Simulation summary

monoclinic AlGaSe3 in Cc, No. 9, (010) surface plane, 13.7 Å film / PBEsol / ionization potential: 6.02 eV
NbAlN2 in P-3m1, (11-20) surface, 7.2 Å film / MACE-MPA-0 (machine-learned potential) / surface energy: 2.04 J/m2
rhombohedral PbBr2 in R-3m, No. 166, atomically thin sheet, 1 layer / rVV10 / mean distance to the nearest neighbour: 3.083 Å / height between the outermost atoms: 3.463 Å / lattice constant a: 4.418 Å
TaRhCo2 in P4/mmm, neutral Co vacancy, 32-atom cell / PBEsol / mean outward shift of the defect site's first shell of neighbours: -0.007 Å / largest shift of a host atom: 0.059 Å
cubic PbMg2 in Fm-3m, No. 225, (110) surface plane, 14.7 Å film / PBE / surface energy: 0.48 J/m2
monoclinic PbGeCl4 in C2/m, No. 12 / PET-OMat-S (machine-learned potential) / volume: 26.7 Å³/atom
monoclinic Ga2Sc8InYN12 in C2/m, No. 12 / PBEsol / volume: 11.3 Å³/atom
cubic CrKRb2F6 in Fm-3m, No. 225 / AM05 / theoretical widest gap near the Fermi level: 2.074 eV / theoretical gap between filled and empty levels: 2.074 eV
beta-Ge3N4 in P63/m, neutral N vacancy (site 1 of 2), 28-atom cell / PBE (remark: doubtful) / net spin moment of the cell: 0.455 μB / largest spin moment on one atom: 0.035 μB
Sn2SeTe in R-3m, (11-20) surface, 6.5 Å film / PET-OMat-S (machine-learned potential) / surface energy: 0.41 J/m2
rhombohedral In2SeS in R3m, No. 160, atomically thin sheet, 2 layers / PBE+D3(BJ) / electron effective mass: 0.19 m_e
orthorhombic Ti3CN2 in Immm, No. 71, (001) surface plane, 13.5 Å film / WC (remark: doubtful: it includes the strain energy of another functional's geometry) / surface energy: 3.03 J/m2
tetragonal TaP4 in P4/mmm, No. 123 / PBEsol / formation energy: -0.29 eV/atom
SnGeSi10 in Pm / r2SCAN / mean distance from Ge to its 4 nearest neighbours: 2.415 Å / mean distance from Sn to its 4 nearest neighbours: 2.551 Å
monoclinic Ni2CoFe2 in Cm, No. 8 / rev-vdW-DF2 (remark: doubtful: the average over energy may be far from the value at the Fermi level itself, and can even change the other way) / density of states within about 0.4 eV of the Fermi level: 1.100 states/eV per atom
rhombohedral HgCdSTe in R3m, No. 160, (11-20) surface plane, 8.7 Å film / PBE / ionization potential: 5.34 eV
MoW2S6, v_W[0] (site 1 of 2) in a sheet, 27-atom cell / revPBE (remark: doubtful: the moment doesn't fit the electron count, so bands are partly filled on this k-mesh) / net spin moment of the cell: 1.781 μB / largest spin moment on one atom: 0.219 μB
orthorhombic PtPdSr in Imma, No. 74 / WC / density of states within about 0.4 eV of the Fermi level: 0.526 states/eV per atom
cubic SnS2 in Fd-3m, No. 227 / PBE+D3(BJ) / bulk modulus: 42 GPa [experiment: SnS2 (P-3m1): bulk modulus = 27.9 GPa]
α-Ga2O3 in R-3c, No. 167, (0001) surface plane, 4.5 Å film / PBE / ionization potential: 6.18 eV
rhombohedral NiCo3Si4 in R3, No. 146, v_Ni[0], 32-atom cell, from the pure elements / LDA (remark: doubtful: it includes the strain energy of another functional's geometry) / formation energy: 1.39 eV
TiO2 in Pnma, (001) surface, 9.1 Å film / LAK (remark: doubtful: it includes the strain energy of another functional's geometry) / surface energy: 0.90 J/m2 [experiment: TiO2 (rutile, P42/mnm): mean surface energy = 2.2 J/m² (calorimetry)]
3R-NbS2 in R3m / LDA / density of states within about 0.2 eV of the Fermi level: 0.857 states/eV per atom / mean Fermi velocity: 2.553 10⁵ m/s
PtAu in P-6m2, (11-20) surface, 7.0 Å film / EAM (force field) / surface energy: 0.81 J/m2
ScAgCdAl in F-43m, (110) surface, 7.0 Å film / SevenNet-0 (machine-learned potential) / surface energy: 0.94 J/m2
Cs2O in R-3m, (11-20) surface, 4.3 Å film / LDA / ionization potential: 2.39 eV
rhombohedral CdGeCl6 in R3, No. 146, atomically thin sheet, 1 layer / HSE06@PBE / theoretical band gap: 3.88 eV
orthorhombic TaAlLi4O6 in Amm2, No. 38, (010) surface plane, 5.2 Å film / PBE0@PBE / theoretical smallest direct gap: 6.018 eV
In, (111)-cut slab, about 9 Å thick, with Sn for the outermost In / r2SCAN / work function: 4.31 eV
tetragonal SiAl2 in I4/mmm, No. 139, Ni_Al, 1 in 18 / PBE / density of states within about 0.4 eV of the Fermi level: 0.402 states/eV per atom
orthorhombic FeTe in Cmme, No. 67, Ga_Fe, under -2.4% of biaxial strain in the (001) plane, 1 in 16 / rev-vdW-DF2 / lattice constant a: 5.061 Å / lattice constant b: 5.235 Å / lattice constant c: 6.476 Å / mean distance from the doped site to its 8 nearest neighbours: 2.598 Å / change in volume per atom: 1.012 %
monoclinic WTaSi4 in C2/m, No. 12 / PBE / density of states within about 0.2 eV of the Fermi level: 0.240 states/eV per atom